At the HSE06 level, substitutional N at the O site in low-density amorphous InGaZnO4 (ρ = 5.53 g/cm³) (O site with d(O–Zn) = 1.96 Å and d(O–In) = 2.05, 2.07 Å in the defect-free cell) (remark: a learned potential made the glass; not checked against measurements, and a related check on crystals missed; the RPA puts such levels lower in energy; one site in one model; includes a lasting rearrangement of the glass) shows a (+1/-1) defect level below the bottom of the conduction band of 1.07 eV.